DFT results

MS1 gives a neutral Lu interstitial in Lu4Rh7Ge6 (Im-3m) (34-site supercell, all Δμ = 0 relative to the elemental phases) (remark: doubtful: it includes the strain energy of another functional's geometry) a defect formation energy of 4.04 eV.
r2SCAN meta-GGA predicts that neutral Co on the Pt site (next to 4 Co, 4 Fe, 2 Ni and 2 Pt) in Fe3Co2Pt2Ni5 (Pmm2) (48 atoms per supercell) has a density of states within about 0.4 eV of the Fermi level of 0.595 states/eV per atom, a spin polarisation near the Fermi level of -52.06 %, a net spin moment of the cell of 69.69 μB and a largest spin moment on one atom of 3.273 μB.
DFT-LDA gives Sc3O(11-20) surface (P6322) (13.9 Å thick) a density of states within about 0.2 eV of the Fermi level of 1.333 states/eV per atom.
r2SCAN+D3(BJ) gives V3W5 (P4/mmm) a density of states within about 0.4 eV of the Fermi level of 0.592 states/eV per atom.